[HSE06+D3(BJ)] In5Ga3Se5S3 (space group P3m1), neutral Ga vacancy (site 1 of 3), 48-atom cell (remark: doubtful): net spin moment of the cell = 0.500 μB, largest spin moment on one atom = 0.043 μB
[vdW-DF-cx] O3W (space group P-421m), Fe_W, 1 out of 8: net spin moment of the cell = 3.999 μB, largest spin moment on one atom = 1.834 μB
[PBEsol] AsIn4P2Sb (space group P3m1), Ge_In (next to 3 P and 1 Sb), 1 out of 16 (remark: doubtful: the moment doesn't fit the electron count, so bands are partly filled on this k-mesh): net spin moment of the cell = 0.563 μB, largest spin moment on one atom = 0.065 μB
[r²SCAN+D3(BJ)] TiSn3S8 (space group P-3m1), Br substituting for S (site 3 of 4), 1 in 24 (remark: doubtful: the moment doesn't fit the electron count, so bands are partly filled on this k-mesh): net spin moment of the cell = 0.625 μB, largest spin moment on one atom = 0.088 μB
[r2SCAN] BiCs4Cu2Sb (space group Amm2), neutral V_Cs (16-fold site), 32-atom simulation cell: net spin moment of the cell = 1 μB, largest spin moment on one atom = 0.049 μB
[r2SCAN] S4Se2TaW2, vanadium-on-Ta substitution in a sheet, 1 out of 5 (remark: doubtful): net spin moment of the cell = 1.027 μB
[r2SCAN] Co4NiPd (space group P-6m2), neutral V_Co (next to 9 Co and 3 Pd), 54-atom simulation cell (remark: doubtful): net spin moment of the cell = 74.48 μB
[r2SCAN] perovskite O3SnSr (space group Pnma), In_Sn, 25% In doping: net spin moment of the cell = 0.974 μB, largest spin moment on one atom = 0.117 μB
[SCAN+rVV10] gamma′-Ni3Al (space group Pm-3m), Pb substituting for Ni, 8.33% Pb: net spin moment of the cell = 0.000 μB, largest spin moment on one atom = 0.000 μB
[r²SCAN+rVV10] ClN3Pb (space group P21/m), neutral V_N (site 3 of 3), 40-atom simulation cell: net spin moment of the cell = 1 μB, largest spin moment on one atom = 0.151 μB
[AM05] Ge2O7SrZr (space group C2), Sb_Ge, 1 out of 6: net spin moment of the cell = 1 μB, largest spin moment on one atom = 0.208 μB
[PBEsol] Cd5S3Te3Zn (space group Cm), neutral Cd_i, 36-atom simulation cell (remark: doubtful): net spin moment of the cell = 0.213 μB, largest spin moment on one atom = 0.048 μB
[LDA] stannite Cu2GeS4Zn (space group I-42m), Fe_Cu, 1 out of 10: net spin moment of the cell = 3.074 μB, largest spin moment on one atom = 2.539 μB
[LDA] high-pressure clinoenstatite (MgO3Si) (space group C2/c), Fe_Si, 8.33% Fe doping: net spin moment of the cell = 4 μB, largest spin moment on one atom = 2.954 μB
[PBEsol] wolframite-type NbO4Sc, Gd_Sc, 1 out of 4: net spin moment of the cell = 7 μB, largest spin moment on one atom = 6.739 μB
[PBEsol] Co7Nb4Ti2 (space group R3m), Ta_Ti (15-fold site), 1 out of 8 (remark: doubtful: two programs disagree under PBEsol): net spin moment of the cell = 6.118 μB